Simulation summary

DFT-PBEsol gives willemite-II Si3N4 (I-43d) an energy relative to the P31c structure of 83.82 meV/atom. DFT (r2SCAN) predicts that β-Sn3N4 (#176) has an energy relative to the P31c structure of -4.52 meV/atom. TPSS gives Ge3N4 (#220) (remark: doubtful: it includes the strain energy of another functional's geometry) an energy relative to the P31c structure of 51.21 meV/atom.